{"formula": "a free-standing (101) film of 4 cation layers cut from polar orthorhombic (Pmn21) HfO2", "case": "indexed on a 3.4 × 5.1 × 3.8 Å cell, bare, faces named by its polarization as cut", "xc": "r²SCAN+rVV10", "remark": "not checked against measurements; the film left that phase as it relaxed, and what it became depends on the search", "mean bond length of O bound to 2 cations (at the polarization's positive face) [Å]": 2.02, "mean Bader charge of O bound to 2 cations (at the polarization's positive face) [e]": -1.27, "mean bond length of O bound to 3 cations (at the polarization's positive face) [Å]": 2.05, "mean Bader charge of O bound to 3 cations (at the polarization's positive face) [e]": -1.28, "mean bond length of O bound to 4 cations (at the polarization's positive face) [Å]": 2.23, "mean Bader charge of O bound to 4 cations (at the polarization's positive face) [e]": -1.36}